Simulation summary

Crystal  Functional  Remark  Change in thickness on adding the layer [Å]  Energy difference ΔE per cation relative to the parent oxide crystal [eV]
amorphous SiO2/HfO2 interface modified by an oxide layer of 75 at.% Ga and 25 at.% Po on a cation basis  DFT (r2SCAN)  a learned potential made the glass  2.32  0.197
amorphous SiO2/HfO2 interface modified by an oxide layer of 50 at.% Ge and 50 at.% V on a cation basis  DFT (r2SCAN)  a learned potential made the glass  3.21  0.047
amorphous SiO2/HfO2 interface modified by an oxide layer of 50 at.% Al and 50 at.% La on a cation basis  DFT (r2SCAN)  a learned potential made the glass  2.48  -0.115
amorphous SiO2/HfO2 with an oxide layer of 75% Mg and 25% Po  DFT (r2SCAN)  a learned potential made the glass  1.87  0.017
amorphous SiO2/HfO2 with an oxide layer of 75% Ho and 25% W  DFT (r2SCAN)  a learned potential made the glass  2.92  -0.047
amorphous SiO2/HfO2 with an oxide layer of 50% Ge and 50% Mo  DFT (r2SCAN)  a learned potential made the glass  3.64  0.161
amorphous SiO2/HfO2 interface modified by an oxide layer of 75 at.% Ga and 25 at.% Ba on a cation basis  DFT (r2SCAN)  a learned potential made the glass  2.32  -0.302
amorphous SiO2/HfO2 interface modified by an oxide layer of 75 at.% Cs and 25 at.% Al on a cation basis  DFT (r2SCAN)  a learned potential made the glass  3.48  -1.29
a-SiO2/a-HfO2 (Ba oxide layer)  DFT (r2SCAN)  a learned potential made the glass  3.11  -1.42
amorphous SiO2/HfO2 interface modified by an oxide layer of 75 at.% P and 25 at.% Zr on a cation basis  DFT (r2SCAN)  a learned potential made the glass  3.62  -0.534